Calculated properties

At the r²SCAN with HSE06 band edges level, a H vacancy in sodium copper hydride Na2CuH3 [Cmce] (site (0, 0.16, 0.95), multiplicity 8, Wyckoff letter f) (remark: further charges may be stable) shows a no. of unpaired electrons for defect charge +1 of 0.00, a no. of unpaired electrons for defect charge 0 of 1 and a no. of unpaired electrons for defect charge -1 of 0.00.

At the r²SCAN+U level, a random alloy of W0.25Rh0.75O2 [P4_2/mnm] shows a heat of formation of -1.38 eV atom⁻¹.

At the r²SCAN+rVV10 level, C8H8Cu2N8 (011) [P2_1/c] (top layer Cu (out of Cu2C2N), then C, N, N2H, H, CuC2N (out of Cu2C2N) and N, from the bulk band edges) shows an ionization energy of 5.14 eV.

According to r2SCAN, alpha-Ta2SrO6 (201) (top layer 2 O, then SrO2) has a surface energy per unit area of 0.98 J m⁻².

At the r2SCAN level, the (010) surface of La3InS6 [P21212] (ending in half a plane of In over S, from the bulk band edges) shows an electron affinity χ of 4.89 eV.

At the r²SCAN+rVV10 level, the (110) surface of Sr4BiAsO [I4mm] (ending in half a plane of Sr over Sr2BiAsO) shows a perpendicular relaxation of the outermost strontium atoms away from the slab's central plane of -0.27 Å.

According to r2SCAN, the (110) surface of L12 TaIr3 [Pm-3m] (ending in TaIr over 2 Ir and, on the other side, ending in 2 Ir over TaIr) has an averaged surface energy E_surf of 3.41 J m⁻² and an average isotropic surface stress (positive = tensile) of 2.2 N/m.

At the r²SCAN with HSE06 band edges level, F substituting for O in ABW-type AlRbSiO4 (Wyckoff 4a (0.01, 0.41, 0.52), at the chemical potential limit that most favors the defect) shows a defect formation energy ΔHD,q (q = +1, EF = EV) of -2.84 eV, a defect formation energy ΔHD,q (q = 0, EF = EV) of 2.28 eV and a defect formation energy ΔHD,q (q = -1, EF = EV) of 7.49 eV.

According to r²SCAN+rVV10, the (011) facet of strontium indium selenide SrIn2Se4 [Fddd] (top layer 4 Se, then In, In and Sr, from the bulk band edges) has an electron affinity χ of 4.14 eV.

According to r2SCAN, the (110) surface of V7Ga [I4/mmm] (ending in 4 V over V3Ga) has a work function of 3.81 eV.

At the HSE06 level, Ca migration by the interstitial mechanism in InGaZnO4 (ordered crystalline, charge +2) (remark: this method missed its lab check) shows a [0 1 0] migration barrier of 1.44 eV.

According to r2SCAN, Mn2Ba2OSe2F2 (101) [I4/mmm] (top layer a half-occupied layer of Se, then Mn, from the bulk band edges) has an electron affinity χ of 3.26 eV.

At the r2SCAN level, the (21-30) facet of gadolinium indium oxide GdInO3 [P6_3cm] (top layer a half-occupied layer of O, then 0.5 In (out of GdInO), a half-occupied layer of O, GdIn0.5O2 (out of GdInO3) and GdInO3, from the bulk band edges) shows an electron affinity χ of 3.34 eV.

At the r2SCAN level, the complex formed by an O vacancy and F substituting for O in wurtzite BeO (remark: F_O–v_O(-2) has rearranged away from the named sites) shows an Eb (F_O^1- + V_O^1- → (F_O-V_O)^2-, isolated defects minus complex) of 1.54 eV.

At the r2SCAN level, the zinc iron tin oxide ZnFeSnO4 [Imma] shows a density of states at the Fermi energy including spin-orbit interaction of 0.18 per eV per atom.

According to r2SCAN, the (10-11) facet of La-Sn compound La5Sn3 [P6_3/mcm] (top layer La, then Sn) has a mean in-plane tensile surface stress of 0.9 N/m.

According to r2SCAN, Rb3TaO8 (001) [I-42m] (top layer a half-occupied layer of Rb, then 2 O, from the bulk band edges) has an ionization energy of 4.62 eV.

At the r²SCAN+rVV10 level, a neutral O vacancy in C14H28Co3N6O20P4 [P-1] (Wyckoff position 2i (0.09, 0.19, 0.85), O-rich limit) shows an E_form of 2.05 eV.

According to r2SCAN, a random alloy of CuIn0.125Ga0.875Se2 [I-42d] has an avg. NN spacing (In–Se) of 2.59 Å and an avg. NN spacing (Ga–Se) of 2.44 Å.

According to HSE06, a random alloy of Ga0.1In0.9TaO4 [P2/c] has a theoretical VBM–CBM gap of 5.31 eV.

According to HSE06, the (111) surface of ScRhTe [F-43m] (ending in half a plane of Te over Rh, from the bulk band edges) has an ionization energy of 5.02 eV.

According to HSE06, the (10-11) surface of BaCaAg2As2 [P-3m1] (ending in half a plane of Ca over Ag, from the bulk band edges) has an ionization energy of 2.60 eV.

According to r2SCAN, the (120) facet of strontium copper oxide SrCu3O4 [Cmmm] (top layer SrCu3O4, then SrCu3O4, from the bulk band edges) has an ionization energy of 4.62 eV.

According to r2SCAN, the (10-12) facet of calcium manganese nitride Ca6MnN5 [P6_3/mcm] (top layer Ca, then N, from the bulk band edges) has an ionization energy of 2.39 eV.

At the r²SCAN with HSE06 band edges level, interstitial Al in gallium aluminum oxide Ga3AlO6 [P-1] (in the growth regime where the defect forms most readily) (remark: further charges may be stable) shows a formation energy with the Fermi level at midgap of 2.13 eV.

According to r2SCAN, the complex formed by C substituting for Si and C substituting for Si in β-Si3N4 has a metastable (1-/0) charge transition level above the VBM of 2.67 eV, a metastable (2-/1-) charge transition level above the VBM of 2.57 eV and a metastable (3-/2-) charge transition level above the VBM of 4.52 eV.

At the r²SCAN+rVV10 level, the (100) facet of barium lanthanum aluminum telluride Ba2LaAlTe5 [Cmc2_1] (top layer a half-occupied layer of Ba2LaAlTe5, then Ba2LaAlTe5) shows a theoretical energy gap at the surface of 1.15 eV.

At the r²SCAN+U level, TiTa3O6 [R-3] shows a theoretical VBM–CBM gap of 0.74 eV.

According to HSE06, the (111) facet of lanthanum magnesium platinum oxide La2MgPtO6 [P2_1/c] (top layer O, then 3 O, from the bulk band edges) has an electron affinity χ of 2.43 eV.

At the HSE06 level, Ge on Y's site next to interstitial O in cubic Y2O3 [Ia-3] (remark: the host may rearrange around Ge_Y–O_i(+3)) shows an Eb (Ge_Y^1+ + O_i^2+ → (Ge_Y-O_i)^3+, isolated defects minus complex) of 0.53 eV.

At the r2SCAN level, the (102) facet of zinc beryllium oxide ZnBeO2 [I-42d] (top layer O, then Zn2Be2O2) shows a mean in-plane tensile surface stress of -0.6 N/m.

According to HSE06, C substituting for N in Ge2ON2 [Cmc2_1] (remark: further charges may be stable) has a (1-/0) charge transition level above the VBM of 2.53 eV and a (1-/0) charge transition level below the CBM of 1.90 eV.